DFT results

[B3LYP-D4/C-PCM] aqueous-phase reaction in which the HO2⁻ anion oxidizes the Si-H bond of a Si(SiH3)F2-H cluster used to model silicon, 3 additional explicit water molecules, 1 M etchant, stepwise oxidation (remark: this method missed its lab check): rise in G at 25 °C evaluated between the same two points as the ωB97M-V barrier = 50.8 kJ mol⁻¹
[scalar-relativistic r²SCAN] an isolated pair of neutral Y and Zr atoms, lowest electronic state found, positive if the Zr end is positive: dipole moment at a separation of 1.3 Å = -0.04 D, dipole moment at a separation of 1.4 Å = -0.13 D, dipole moment at a separation of 1.5 Å = -0.28 D, dipole moment at a separation of 1.6 Å = -0.45 D, dipole moment at a separation of 1.8 Å = -0.86 D, dipole moment at a separation of 2 Å = -1.07 D
[r²SCAN on HSE06 geometries] wurtzite AlN [P63mc], vacancy of Al next to interstitial H, charge +1, spin 3/2, about Cs symmetry, nucleus: N with 3 Al at 1.88 to 1.90 Å, with the most spin, mean of 3 alike (remark: a state with opposed spins is lower; the ground state is unsure): CQ(¹⁴N) = 5.61 MHz, integrated spin magnetization in the atom's Voronoi volume = 0.809 electrons
[rev-vdW-DF2] Al(acac)(CH3)2(ads) on Al3Sc(111) terminated by a mixed Al/Sc layer, acac: acetylacetonate (remark: this method missed its lab check): energy of adsorption (negative = exothermic) = -1.51 eV, formation energy relative to Al(s), CH4(g), H2O(g) and H2(g) = 3.16 eV
[HSE06 on r²SCAN geometries] amorphous InGaZnO4 (a-InGaZnO4), O atom (bonded to 1 In, 1 Ga and 2 Zn; 3.78 Å from the defect) at an O vacancy (charge +2; the missing O was bonded to 1 In, 1 Ga and 2 Zn; nearest metals Ga at 2.0 Å, Zn at 2.1 Å, Zn at 2.2 Å, In at 2.4 Å and Ga at 3.5 Å) (remark: such values missed their lab check; a learned potential made the glass; the sign means little, as η is near 1): ¹⁷O quadrupole coupling C_Q (eQV_zz/h) = -2.34 MHz
[ωB97M-V//PBE0-D3(BJ)] gas-phase reaction Al(acac)I2 → Al(acac)I + I, acac: acetylacetonate (remark: not checked against measurements): molar reaction enthalpy at 298 K = 364.5 kJ mol⁻¹
[DFT-r2SCAN] Mg at the Σ9 (221)[1-10] symmetric tilt grain boundary in fcc Cu, one solute atom per 0.77 nm² (remark: only its sign was checked against measurements): free-surface minus interface segregation energy per solute atom (Rice-Wang, negative = embrittling), with the solute at its as-cleaved surface site = -0.24 eV, W_sep(segregated) − W_sep(clean), as-cleaved solute position = -0.05 J m-2
[rev-vdW-DF2] gaseous Cu(tfac)2, from the crystal with space group P-1, 1 formula unit per primitive cell: electric dipole moment = 0.00 D, lowest harmonic vibrational frequency = 8 cm^-1, mean distance between bonded copper and oxygen atoms = 1.926 Å